r²SCAN+rVV10 gives a BaTiO3-based perovskite alloy with 2 Nd on the Ba sublattice and 2 Al on the Ti sublattice per 8 formula units (single SQS, zero stress, space group Cm) (remark: not checked against measurements) an effective number of nearest neighbors around Ba of 11.9, a largest Ba displacement magnitude u_max from ideal positions of 0.05 Å, a mean titanium–ligand distance of 1.960 Å, a smallest nearest-neighbor distance around Ti of 1.874 Å, an effective number of nearest neighbors around Ti of 5.8 and a largest Ti displacement magnitude u_max from ideal positions of 0.13 Å. RPBE predicts that diffusion of the interstitial B along the Σ11 (113)[1-10] symmetric tilt grain boundary in fluorite CoSi2 (remark: not checked against measurements; a path might leave an antisite behind; the defect's lowest form includes an antisite, and might come apart; some host atoms leave their sites in the lowest form) has a lowest-direction migration energy relative to bulk of -0.71 eV and a migration barrier in the easiest direction minus the bulk's, plus the segregation energy of -0.86 eV.